First-principles data

Q: What does r2SCAN+SOC give for a neutral C interstitial in NbPt6In (P4/mmm) (32-atom cell, from the pure elements) (remark: doubtful: it includes the strain energy of another functional's geometry)?
A: The defect formation energy is 4.2 eV.

Task: estimate the SevenNet-0 (machine-learned potential) result for a neutral palladium vacancy (V(Pd)) in MgLaPd2 (R-3m) (relative to the pure elements, supercell of 64 atoms).
Answer: defect formation energy 1.5 eV

Q: What does HSE06 give for a neutral Pd vacancy (site 1 of 2) in Pd2SnTe3Se3 (Cm) (27-atom cell, from the pure elements) (remark: doubtful: it includes the strain energy of another functional's geometry)?
A: The defect formation energy is 1.7 eV.

Task: estimate the PBEsol result for a neutral Ta vacancy (8-fold site) in Ta3W2 (I4/mmm) (25-atom cell, W-rich).
Answer: defect formation energy 5.0 eV

Q: What does r²SCAN give for a neutral titanium vacancy (V(Ti)) in ScTiPd2 (P4/mmm) (relative to the pure elements, supercell of 32 atoms)?
A: The defect formation energy is 1.4 eV.

Q: What does SCAN+rVV10 give for a neutral Zn vacancy (site 3 of 3) in Mg3Cd2Zn3O8 (Cm) (32-atom cell, from the pure elements) (remark: doubtful: it includes the strain energy of another functional's geometry)?
A: The defect formation energy is 6.2 eV.

Q: What does HSE06 give for a neutral tellurium self-interstitial (Te(i)) in La8P3NTe4 (R-3m) (relative to the pure elements, supercell of 32 atoms) (remark: doubtful: it includes the strain energy of another functional's geometry)?
A: The defect formation energy is -1.6 eV.

Task: estimate the WC result for a neutral tellurium-on-selenium antisite defect (Te(Se)) (next to 2 Mo and 1 Nb) in a sheet of NbMo2Se4Te2 (relative to the pure elements, supercell of 27 atoms) (remark: doubtful: it includes the strain energy of another functional's geometry).
Answer: defect formation energy 0.7 eV